Simulation summary

the gas-phase reaction VCl3(SH) → VCl3 + SH was studied in CCSD(T)//PBE0-D3(BJ) (remark: not checked against measurements; the program warned about an electronic state), where its ΔH_diss(298 K) of the bond equals 245.1 kJ/mol. the gas-phase reaction Ir(Me-amd)(CO)2 → Ir(CO)2 + Me-amd (Me-amd: N,N'-dimethylacetamidinato) was studied in PBE0-D3(BJ) (remark: not checked against measurements; spin-orbit coupling is treated only roughly), where its ΔH_diss(298 K) of the bond equals 411.2 kJ/mol and its ΔrS(298 K, 1 bar) equals 178 J/(mol K).